Computed values

DFT (r2SCAN) gives a slab model of the (100) surface of NiPd3Fe2 (thickness ≈ 12 Å, indexed as {112} in the underlying tetragonal cell, Ru substituted for the outermost Fe) a density of states within about 0.2 eV of the Fermi energy of 0.703 states/eV per atom, a spin polarization around the Fermi energy of -67.33 % and a max. atomic spin moment ms of 3.413 Bohr magnetons.
DFT (r2SCAN) predicts that the (010) surface of Cu2InSeS2 [Cc] (11.6 Å film) has a density of states within about 0.2 eV of the Fermi energy of 0.585 states/eV per atom.
DFT (r2SCAN) predicts that a (111) film of Ag3ZnIn8 (about 11 Å thick) (remark: doubtful) has a density of states within about 0.2 eV of the Fermi energy of 0.394 states/eV per atom.
rev-vdW-DF2 gives an atomically thin sheet of NiPSe3 [R-3, #148] (1L) (remark: not the ground state) a density of states within about 0.2 eV of the Fermi energy of 0.663 states/eV per atom, a spin polarization around the Fermi energy of 19.00 % and a max. atomic spin moment ms of 0.598 Bohr magnetons.
optB86b-vdW gives Sc3AsS2 [P-3m1, #164] a density of states within about 0.2 eV of the Fermi energy of 0.468 states/eV per atom.
N12 predicts that the (100) surface of NpFe2Si2 [I4/mmm] (3.9 Å film) has a density of states within about 0.2 eV of the Fermi energy of 1.001 states/eV per atom, a spin polarization around the Fermi energy of 50.67 % and a max. atomic spin moment ms of 1.813 Bohr magnetons.
DFT (PBEsol) predicts that Pd3Sc2Y [P4/mmm, #123] has a density of states within about 0.2 eV of the Fermi energy of 0.655 states/eV per atom.
hybrid DFT (HSE06) predicts that NiCoCaSi2 (1 0 0) [I-4m2, #119] (thickness t = 5.8 Å) has a density of states within about 0.2 eV of the Fermi energy of 0.361 states/eV per atom.
vdW-DF-cx gives Zn6Y2Ge3 (10-10) [P-62m, #189] (thickness t = 19.4 Å) a density of states within about 0.2 eV of the Fermi energy of 0.285 states/eV per atom.
HSEsol gives Cu3Ag4 (1 1 0) [C2/m, #12] (thickness t = 10.9 Å) a density of states within about 0.2 eV of the Fermi energy of 0.231 states/eV per atom.
DFT (PBEsol) gives the (100) surface of CaNi2Ga2 [I4/mmm] (6.1 Å film) a density of states within about 0.2 eV of the Fermi energy of 0.528 states/eV per atom.
hybrid DFT (HSE06) predicts that InAg5Sr [I-4m2, #119] has a density of states within about 0.2 eV of the Fermi energy of 0.334 states/eV per atom.